DFT-LDA run on SbCl3, freestanding sheet finished: valence band maximum below the vacuum level = 7.3 eV
WC run on H3OCl, freestanding sheet finished: valence band maximum below the vacuum level = 7.5 eV
HSE03 run on HfPtS4, sheet, +0.5% biaxial strain in its plane finished: valence band maximum below the vacuum level = 6.4 eV
DFT (PBE) run on CoCl2, freestanding sheet, +2% in-plane uniaxial strain perpendicular to the shortest lattice vector finished: valence band maximum below the vacuum level = 6.3 eV
DFT (PBE) run on HfS2, sheet, +3% biaxial strain in its plane finished: valence band maximum below the vacuum level = 6.6 eV
DFT (PBE) run on SnSe, freestanding sheet (remark: doubtful: the k-points may have missed a band edge, or a crossing of bands) finished: valence band maximum below the vacuum level = 4.1 eV
MS2 run on GeSn2S3Se3, freestanding sheet (remark: doubtful) finished: valence band maximum below the vacuum level = 6.5 eV
DFT (PBE) run on AgPb4O4Cl, freestanding sheet finished: valence band maximum below the vacuum level = 5.7 eV
HSE06@PBE run on ordered W0.5Mo0.5STe, freestanding sheet, +2% in-plane biaxial strain finished: valence band maximum below the vacuum level = 5.2 eV
DFT (PBE) run on TiMo3S6Se2, freestanding sheet, +1% in-plane biaxial strain (remark: doubtful) finished: valence band maximum below the vacuum level = 5.8 eV
DFT (r2SCAN) run on W3S4Se2, freestanding sheet (remark: doubtful) finished: valence band maximum below the vacuum level = 5.5 eV
HSE06@PBE run on MoSeTe, sheet, -1.2% uniaxial strain in its plane, at right angles to a shortest lattice vector finished: valence band maximum below the vacuum level = 5.1 eV
HSE06@PBE run on ordered In0.5Ga0.5Te, freestanding sheet (remark: doubtful) finished: valence band maximum below the vacuum level = 5.6 eV
LAK run on GeBiSbS4, freestanding sheet, +0.8% in-plane biaxial strain (remark: doubtful) finished: valence band maximum below the vacuum level = 6.1 eV
DFT (PBEsol) run on ordered Hf0.5Zr0.5SSe, freestanding sheet, +0.75% in-plane biaxial strain finished: valence band maximum below the vacuum level = 5.9 eV
optB88-vdW run on ZrSe2, freestanding sheet finished: valence band maximum below the vacuum level = 5.8 eV
PW91 run on WTiMoS6, freestanding sheet, +0.5% in-plane uniaxial strain perpendicular to the shortest lattice vector finished: valence band maximum below the vacuum level = 6.2 eV
DFT-LDA run on InGe2SbS5, freestanding sheet, +2.4% in-plane biaxial strain (remark: doubtful) finished: valence band maximum below the vacuum level = 6.0 eV
DFT (PBE) run on HfSTe, freestanding sheet, +1% in-plane biaxial strain finished: valence band maximum below the vacuum level = 4.6 eV
DFT (PBEsol) run on MoO3, freestanding sheet, -2% in-plane biaxial strain finished: valence band maximum below the vacuum level = 8.4 eV
DFT-LDA run on Hf2SnS3Se3, sheet (remark: doubtful) finished: valence band maximum below the vacuum level = 6.1 eV
DFT (PBEsol) run on ordered SnS1.8Se0.2, freestanding sheet, +1% in-plane biaxial strain (remark: doubtful) finished: valence band maximum below the vacuum level = 6.5 eV
DFT (r2SCAN) run on VS2, sheet, +1% biaxial strain in its plane finished: valence band maximum below the vacuum level = 6.3 eV
rSCAN run on SnSb2Te4, freestanding sheet, +2% in-plane biaxial strain finished: valence band maximum below the vacuum level = 5.1 eV